Computed values

* CaCuP (P63/mmc), free holes: r²SCAN + SOC (remark: The undoped crystal's own electrons and holes change the coefficient by 10 μV/K or more up to 10¹⁹ per cm³ at 300 K, up to 10²⁰ at 600 K and up to 10²⁰ at 900 K, and the second set's often at heavier doping and lower temperature too. Those values hang on the overlap, and on giving electrons and holes the same relaxation time. r2SCAN can close a real gap. HSE06 gives these bands a gap of 0.40 eV) largest ratio of power factor to scattering time at room temperature 4.0 ×10¹⁰ W/(m K² s), largest ratio of power factor to scattering time at 600 K 12 ×10¹⁰ W/(m K² s), largest ratio of power factor to scattering time at 900 K 21 ×10¹⁰ W/(m K² s)